DFT results

Task: estimate the HSE06 result for interstitial Ta in β-Si3N4 (P63/m) (charge +1, spin 1, about S6 symmetry, nucleus: N with 3 Si at 1.71 to 1.73 Å, 4.46 Å from the atom with the most spin, mean of 6 alike).
Answer: nitrogen-14 hyperfine interaction tensor eigenvalue closest to zero 0.42 MHz, intermediate-magnitude principal value of the ¹⁴N hyperfine tensor 0.42 MHz, ¹⁴N hyperfine A-tensor eigenvalue with the largest absolute value 0.73 MHz and core-polarization correction to the ¹⁴N Fermi-contact hyperfine coupling -0.04 MHz